{"compound": "alpha-BaCu2Se2", "system": "(001)-oriented surface, film thickness 10.6 Å", "method": "DFT-PBEsol", "remark": "doubtful: this method may have relaxed the cell to another structure than the given one", "EA [eV]": 2.21}
{"compound": "NbSe2Br2", "space_group": "C2/m", "system": "ultrathin sheet, 2L", "method": "HSE06+D3", "EA [eV]": 3.80}
{"compound": "SrSnS2", "space_group": "Cm", "system": "(010)-oriented surface, film thickness 8.8 Å", "method": "MS2", "EA [eV]": 2.60}
{"compound": "HC2N3", "space_group": "Cmc21", "system": "(110) surface, 11.6 Å film", "method": "HSE12s", "EA [eV]": 2.98}
{"compound": "Cs2NaScH6", "system": "(110) film, about 9 Å thick, with Br for the outermost H", "method": "HSEsol", "EA [eV]": 3.19}
{"compound": "AgBr", "system": "(110) thin film, ~14 Å thick, outermost Ag replaced by Na", "method": "DFT-PBEsol", "EA [eV]": 3.28}
{"compound": "BeHg5Te6", "space_group": "Cm", "system": "(010)-oriented surface, film thickness 20.2 Å", "method": "DFT-PBEsol", "EA [eV]": 4.49}
{"compound": "KLiTlSb", "space_group": "R3m", "system": "(11-20) surface, 7.1 Å film", "method": "DFT-PBEsol", "EA [eV]": 3.24}
{"compound": "TiSn4Se10", "space_group": "C2/m", "system": "ultrathin sheet, 1 layer thick", "method": "HISS", "remark": "doubtful: this k-mesh is coarse for a metal", "EA [eV]": 5.54}
{"compound": "LaMnSbO6", "space_group": "P312", "system": "(11-20) surface, 5.1 Å film", "method": "DFT-r2SCAN", "EA [eV]": 4.96}
{"compound": "Li2TeF6", "space_group": "P-31m", "system": "(10-11)-oriented surface, film thickness 9.6 Å", "method": "DFT-PBEsol", "EA [eV]": 3.05}
{"compound": "MgTl2SiTe4", "space_group": "I-42m", "system": "(100)-oriented surface, film thickness 4.2 Å", "method": "TM", "EA [eV]": 4.25}
{"compound": "CdTe", "space_group": "Pnma", "system": "(001)-oriented surface, film thickness 7.7 Å", "method": "MGGAC", "remark": "doubtful: the cells may differ in a second way, such as a distortion that only some of them made, so their differences needn't come from the stated change", "EA [eV]": 3.72, "experimental value": "CdTe (zinc blende, F-43m): electron affinity 4.28 eV (300 K)"}
{"compound": "Sn2Pt2SSe7", "space_group": "Cm", "system": "ultrathin sheet, 2L", "method": "DFT-HSE06", "remark": "doubtful", "EA [eV]": 4.54}
{"compound": "InGaSTe", "space_group": "P-3m1", "system": "ultrathin sheet, 3L", "method": "r²SCAN+rVV10", "remark": "doubtful", "EA [eV]": 4.98}
{"compound": "Y2CF2", "system": "(11-20) thin film, film thickness ~7 Å, plane indexed on the ordered lattice, Lu replacing the outermost Y atoms", "method": "optB88-vdW", "EA [eV]": 2.35}
{"compound": "RaCd2Sb2", "space_group": "P-3m1", "system": "(11-20) surface, 12.0 Å film", "method": "r²SCAN+SOC", "EA [eV]": 3.08}
{"compound": "UO2Br", "space_group": "Cmcm", "system": "ultrathin sheet, 1 layer thick", "method": "r²SCAN+D3(BJ)", "EA [eV]": 5.73}
{"compound": "InGaNAs", "space_group": "Pmc21", "system": "(110) surface, 9.9 Å film", "method": "DFT-HSE06", "EA [eV]": 4.30}
{"compound": "CuWO4", "space_group": "P21/c", "system": "(001)-oriented surface, film thickness 5.3 Å", "method": "DFT-r2SCAN", "remark": "not the ground state", "EA [eV]": 6.27}
{"compound": "LiTlZnSe2", "space_group": "C2/m", "system": "(010)-oriented surface, film thickness 8.3 Å", "method": "DFT-PBEsol", "EA [eV]": 3.08}
{"compound": "LiAgC2", "space_group": "P-6m2", "system": "(11-20)-oriented surface, film thickness 5.6 Å", "method": "DFT-r2SCAN", "EA [eV]": 3.81}
{"compound": "Mo2SSe2Te", "space_group": "C2/m", "system": "ultrathin sheet, 1 layer thick", "method": "rVV10", "remark": "doubtful", "EA [eV]": 3.70}
{"compound": "LiF2H", "space_group": "R-3m", "system": "(10-10)-oriented surface, film thickness 5.2 Å", "method": "DFT-PBEsol", "EA [eV]": 2.11}